Simulation summary

[GGA-PBEsol] W_4 cluster on the clean α-MoO₃(010) surface, lowest-energy isomer identified, without surface reaction (remark: the same calculation in r2SCAN+rVV10 missed its lab check; an atom lies within the surface; includes a change of depth between the clusters; a larger cell may hold a lower, longer shape; rests on an intact structure that is metastable against reacting with the surface): fragmentation energy into adsorbed clusters of 2 and 2 atoms = -0.18 eV